[time-dependent r²SCAN] BaSr2IrO5 (space group Immm): main EELS peak energy (TDDFT) = 31.5 eV
[DFT (r2SCAN)] Co2GeAs (space group P21/c), (011) facet, without spin polarization: workfunction = 5.0 eV